Computed values

DFT-r2SCAN run on Mn2NaSbS in P4mm, no. 99 finished: cohesive energy of the solid = 3.23 eV atom⁻¹, D(EF) = 0.078 per eV per atom
DFT-r2SCAN run on PtBeSi3 in P3m1 finished: cohesive energy of the solid = 4.87 eV atom⁻¹, D(EF) = 0.358 per eV per atom